DFT results

1. Li<sub>2</sub>MnSe<sub>4</sub>Sn in I-4, biaxial ε<sub>∥</sub> = -3%, (001) plane: HSE volume 25.1 Å³ per atom
2. ordered Si<sub>0.5</sub>Ge<sub>0.1</sub>Sn<sub>0.4</sub> in I-4m2, at p = 2 GPa: PET-OMat-S (machine-learned potential) lowest optical phonon at the zone centre (negative if imaginary) 56.58 cm⁻¹
3. ordered Hf<sub>2</sub>Nb<sub>2</sub>In<sub>0.5</sub>Ga<sub>0.5</sub> in Cmmm: mBEEF (remark: doubtful: it includes the strain energy of another functional's geometry) formation energy -0.18 eV per atom
4. SnGe2STe2 in P3m1: HSE theoretical smallest direct gap 0.926 eV
5. Ag<sub>4</sub>O<sub>4</sub>PbSr in C2: GGA-PBEsol theoretical band gap 1.68 eV
6. AgCdCuSiTe<sub>4</sub> in I-4, biaxial ε<sub>∥</sub> = -1%, (110) plane: SevenNet-l3i5 (machine-learned potential) volume 30.1 Å³ per atom
7. CaF<sub>5</sub>Zn in C2/c: GGA-PBEsol formation energy -2.62 eV per atom
8. magnesium monoxide in Fm-3m, +2% strain applied along the [001] axis: GW (G0W0 from HSE06) theoretical band gap 8.01 eV; vs measured: unstrained MgO (rock salt, Fm-3m): band gap 7.7 eV